Computed values

cubic ordered Mg0.75Cd0.25O in Pm-3m, no. 221 was studied in MACE-MPA-0 (machine-learned potential), where its energy of mixing from MgO and CdO in the Fm-3m structure equals 124.2 meV/atom.